Simulation summary

- Gd-doped wurtzite GaN with Gd on 8.33% of cation sites, (0001) epitaxial film, -3% biaxial strain, alloy modeled by one Ga44Gd4N48 SQS: PBEsol (remark: not checked against measurements) square of the thickness-mode electromechanical coupling factor kt 0.6 %